First-principles data

We ran WC on Ba2BiSbO4Cl2 (Amm2) (remark: doubtful: it includes the strain energy of another functional's geometry) and found that its mixing energy relative to BaSbO2Cl and BaBiO2Cl in the Cmcm structure is -0.829 meV per atom.